Calculated properties

| Compound | Case | Theory | Remark | Electric quadrupole interaction constant C_Q(⁶⁷Zn) [MHz] |
|---|---|---|---|---|
| amorphous InGaZnO4 of low density (5.24 g/cm³) | Zn atom (bonded to 4 O; 2.85 Å from the defect) at interstitial H (charge +1; as a hydroxyl; nearest metals Ga at 2.4 Å, Ga at 2.5 Å, Zn at 2.9 Å, Zn at 3.1 Å and Ga at 3.2 Å) | LAK on r²SCAN geometries | such values missed their lab check; a learned potential made the glass | 21.6 |